## hydroxylated α-Al2O3(0001), with 15.3 bridging OH per nm², Si atom (in C2H7OSi; bonded to O and 2 C, and to O of the surface) of the adsorbed product of the step O-SiMe2(NMe2)* + H2O → O-SiMe2(OH)* + HNMe2 (earlier: SiMe2(NMe2)2 binds at O-H and loses NMe2 as HNMe2), coverage 0.73 per nm²
HSE06 ΔSCF on r2SCAN+rVV10 geometries results
remark: its lab check passed, but had no case like this; the product may have lower forms
Si 2p3/2 XPS binding energy referred to the vacuum level of the surface before adsorption and calibrated to a single measured peak: 105.46 eV

## pristine p(2×2)-reconstructed Ge(100) with buckled dimers, Si atom (in Cl2HSi; bonded to H and 2 Cl, and to Ge of the surface) of reacted SiHCl3 (split into Cl2HSi (on Ge) and Cl (on Ge)), coverage 0.78 per nm²
r2SCAN ΔSCF on r2SCAN+rVV10 geometries results
remark: its lab check passed, but had no case like this; other products may be lower
Si 2p3/2 XPS binding energy referred to the vacuum level of the surface before adsorption and calibrated to a single measured peak: 106.49 eV

## clean Mo(110), Si atom (in C5H13O2Si; bonded to 2 O and C, and to 2 Mo of the surface) of reacted Si(nPr)(OMe)3 (split into C5H13O2Si (on Mo) and CH3O (on Mo)), coverage 0.65 per nm²
RPBE ΔSCF on r2SCAN+rVV10 geometries results
remark: its lab check passed, but had no case like this; other products may be lower
Si 2p3/2 core-electron binding energy (CEBE) from E$_{F}$ on a scale anchored to one measured line: 100.84 eV

## amorphous Si3N4 with 4.3 NH2 and 4.3 NH per nm², surface Si atom (bonded to 3 N, and to O of the adsorbate; 1.4 Å below the adsorbate-free surface's top heavy atom) beside intact adsorbed RuO4, coverage 0.86 per nm²
PBEsol ΔSCF on r2SCAN+rVV10 geometries results
remark: its lab check passed, but had no case like this; one small patch, and a learned potential made the glass; the surface is metastable, as it has a lower form; a bond of the surface opens
Si 2p3/2 XPS binding energy referred to the vacuum level of the surface before adsorption and calibrated to a single measured peak: 105.49 eV
ΔBE(Si 2p3/2) vs. the substrate peak: 0.38 eV

## α-cristobalite SiO2(101) with 4.9 single silanols per nm², surface Si atom (bonded to 3 O, and to F of the adsorbate; 1.8 Å below the adsorbate-free surface's top heavy atom) beside reacted PF5 (split into F4HOP (with OH from the slab, with no bond to the surface) and F (on Si)), coverage 0.61 per nm²
HSE06 ΔSCF on r2SCAN+rVV10 geometries results
remark: its lab check passed, but had no case like this; other products may be lower
Si 2p3/2 XPS binding energy referred to the vacuum level of the surface before adsorption and calibrated to a single measured peak: 109.13 eV
ΔBE(Si 2p3/2) vs. the substrate peak: 0.43 eV

## bare Si(100), with buckled dimers (p(2×2)), surface Si atom (bonded to 3 Si, and to N of the adsorbate; 0.4 Å below the adsorbate-free surface's top heavy atom; one of 2 alike) beside intact adsorbed ZrCp(NMe2)3, coverage 0.85 per nm²
PBEsol ΔSCF on r2SCAN+rVV10 geometries results
remark: its lab check passed, but had no case like this; partly dissociated, with a bond stretched by over 18%
Si 2p3/2 XPS binding energy referred to the vacuum level of the surface before adsorption and calibrated to a single measured peak: 104.75 eV
ΔBE(Si 2p3/2) vs. the substrate peak: 0.41 eV

## bare Ru(0001), Si atom (in H3NSi3; bonded to H and N, and to 2 Ru of the surface; one of 2 alike) of reacted trisilylamine (split into H6NSi3 (on Ru) and 3 × H (on Ru)), coverage 0.99 per nm²
r2SCAN ΔSCF on r2SCAN+rVV10 geometries results
remark: its lab check passed, but had no case like this; other products may be lower
Si 2p3/2 core-electron binding energy (CEBE) from E$_{F}$ on a scale anchored to one measured line: 99.96 eV

## bare Rh(111), Si atom (bonded to 4 Cl) of intact adsorbed SiCl4, coverage 1.01 per nm²
PBEsol ΔSCF on r2SCAN+rVV10 geometries results
remark: its lab check passed, but had no case like this; at best metastable, as a reacted form is lower
Si 2p3/2 core-electron binding energy (CEBE) from E$_{F}$ on a scale anchored to one measured line: 103.12 eV